{"compound": "near-interface O_C in SiO2/4H-SiC (polar faces)", "system": "interface 2 between 4H-SiC (C face, (000-1)) and amorphous SiO2, 0.1 Å into the SiO2, 4 Si nearest neighbours", "method": "TASK", "remark": "one site in one model; shallow levels aren't counted", "thermodynamically stable charge state with E_F at the 4H-SiC valence band maximum [e]": 2, "stable charge state for E_F at the 4H-SiC conduction band minimum [e]": 0.00}